Task: estimate the CCSD(T) with measured sublimation enthalpies result for the reaction 2 MoOF4(g) + 3/4 Si2H6(g) → Mo(s) + MoO2F2(g) + 3/2 SiF4(g) + 9/4 H2(g).
Answer: reaction enthalpy at 298 K -8.51 eV

Task: estimate the CCSD(T) with measured sublimation enthalpies result for the reaction Ir(EtCp)(chd)(g) + 29/2 O2(g) → Ir(s) + 13 CO2(g) + 11/2 H2(g) + 3 H2O(g) (chd: 1,3-cyclohexadiene).
Answer: reaction enthalpy at 298 K -62.73 eV

Q: What does ωB97M-V with measured sublimation enthalpies give for the reaction Ru(C6H6)(tmm)(g) + 8 H2O(g) → Ru(s) + C6H6(g) + 4 CO2(g) + 11 H2(g) (tmm: trimethylenemethane) (remark: this method missed its lab check)?
A: The reaction enthalpy at 298 K is 1.29 eV.

Q: What does ωB97M-V with measured sublimation enthalpies give for the reaction 1/2 [RhCl(PF3)2]2(g) + 1/3 AlH3(N(CH3)3)(g) → Rh(s) + 1/3 AlCl3(g) + 1/3 N(CH3)3(g) + 2 PF3(g) + 1/2 H2(g) (remark: this method missed its lab check)?
A: The reaction enthalpy at 298 K is -0.43 eV.